Computed values

crystal  case  functional  remark  result
reaction H<sub>2</sub>* → 2 H* on C-precovered (10.0 nm⁻²), Al-terminated Al<sub>3</sub>Ta(110)  surface cell area 1.4 nm²  r²SCAN+rVV10//rev-vdW-DF2  the same calculation in rev-vdW-DF2 missed its lab check on clean surfaces' barriers; the surface itself rearranges; counts from the reactant's rearranged layer; may include a further rebuilding of the surface; a lower path may have been missed  E<sub>a</sub>,app (from the gas-phase reactant) 0.28 eV
single-atom Ni adsorbate on the Se face of unsupported Janus 2H MoSSe monolayer  -  rev-vdW-DF2  -  most stable charge state for E<sub>F</sub> at midgap 0.00 e
fluorinated bixbyite Y<sub>2</sub>O<sub>3</sub>(111) with 9.3 F/nm²  etch step HCl(g) → Cl (on 1 Y) + H (on 1 O) (HCl splitting its H-Cl bond, starting over Y and O), 1.94 nm² surface cell  RPBE//r²SCAN+rVV10  not checked against measurements; the surface has many forms, and lower ones may exist  reaction energy referenced to the separated reactants -0.95 eV
a free-standing (001) film of 6 cation layers cut from antipolar orthorhombic (Pbca) HfO2  indexed on a 10.0 × 5.2 × 5.0 Å cell, bare, doped with 2 N for O and 1 O vacancy per 52 Å² cell, dopants in the second cation layer  LDA on r²SCAN+rVV10 geometries  not checked against measurements; includes a move of the O vacancy to the surface  reaction energy for N doping by NH<sub>3</sub> with H<sub>2</sub>O given off 2.592 eV per N; doping-induced change in the vacuum level difference (dopant-side surface minus opposite surface) -0.09 eV
polar orthorhombic (Pca21) ZrO2 with Nd on 6.25% of the cation sites and compensating vacancies on 1.56% of the O sites  clamped to the polar phase's (001) plane at 0% biaxial strain, in its own lowest orientation, one quasi-random Zr30Nd2O63 cell  r²SCAN+rVV10  not checked against measurements; 4f levels left out  theoretical energy band gap (counting any defect levels) 3.75 eV
bare Ru(0001)  band of the torsion of CH3 bonded to three Ru (one mode per cell) at the reacting site after the step NMe2* → NMe* + CH3* (earlier: NMe2 is adsorbed alone), 1.0 nm² cell  r²SCAN+rVV10  not checked against measurements; the product may have lower forms  IR band intensity per simulation cell (electric field along the surface normal) 0.0 km/mol
hydroxylated wurtzite ZnO(10-10) bearing terminal OH, bridging OH and H<sub>2</sub>O at 3.0, 3.0 and 3.0 per nm² respectively  surface Zn atom (bonded to 3 O, and to Cl of the adsorbate; 1.6 Å below the adsorbate-free surface's top heavy atom) beside reacted MoO2Cl2 (split into ClHMoO3 (with OH from the slab, with no bond to the surface) and Cl (on Zn)), surface coverage 0.75 nm⁻²  HSE06 ΔSCF on r²SCAN+rVV10 geometries  its lab check passed, but had no case like this; its calibration, in a metal, may not carry over; other products may be lower  E<sub>B</sub>(Zn 2p3/2) (adsorbate-free surface E<sub>vac</sub> = 0, calibrated to one experimental line) 1026.44 eV
ZrO<sub>2</sub> in the polar orthorhombic Pca2_1 structure with Se substituted on 3.12% of the anion sites  homogeneous switching, Pca2_1 → Pbcm → Pca2_1 with O crossing the cation planes, stress-free Zr<sub>32</sub>O<sub>62</sub>Se<sub>2</sub> cell  DFT-r2SCAN  not checked against measurements  ferroelectric switching barrier 85.1 meV per formula unit; end-point energy difference of the switching path (final minus initial) at fixed dopant arrangement 0.1 meV per formula unit; c-axis spontaneous polarization, half the polarization change on switching 57.4 μC/cm2